crystal  space group  method  remark  result
Sr6Ni5O15  R-3, rhombohedral  Boltzmann equation in r2SCAN+U  without scattering by spins  ratio of maximum to minimum directional lattice thermal conductivity at 300 K from the Boltzmann transport equation with r2SCAN+U 1.80; κ_lat along the lowest-conductivity axis (T = 300 K, BTE, r²SCAN+U) 1.21 W m⁻¹ K⁻¹; average lattice thermal conductivity at 300 K (r2SCAN+U) 1.54 W m⁻¹ K⁻¹
MoBO3  P63/m  Boltzmann equation in r2SCAN+U  without scattering by spins  ratio of maximum to minimum directional lattice thermal conductivity at 300 K from the Boltzmann transport equation with r2SCAN+U 1.54; smallest principal value of the r2SCAN+U lattice thermal conductivity tensor at 300 K 23.5 W m⁻¹ K⁻¹; orientation-averaged phonon thermal conductivity at T = 300 K from r²SCAN+U Boltzmann transport calculations 27.70 W m⁻¹ K⁻¹
La4Ni3O8  I4/mmm  Boltzmann equation in r2SCAN+U  without scattering by spins  ratio of maximum to minimum directional lattice thermal conductivity at 300 K from the Boltzmann transport equation with r2SCAN+U 1.87; κ_lat along the lowest-conductivity axis (T = 300 K, BTE, r²SCAN+U) 3.25 W m⁻¹ K⁻¹; average lattice thermal conductivity at 300 K (r2SCAN+U) 5.14 W m⁻¹ K⁻¹
ScMoO2  C2/c, monoclinic  Boltzmann equation in r2SCAN+U  without scattering by spins  ratio of maximum to minimum directional lattice thermal conductivity at 300 K from the Boltzmann transport equation with r2SCAN+U 1.38; κ_lat along the lowest-conductivity axis (T = 300 K, BTE, r²SCAN+U) 20.27 W m⁻¹ K⁻¹; average lattice thermal conductivity at 300 K (r2SCAN+U) 23.16 W m⁻¹ K⁻¹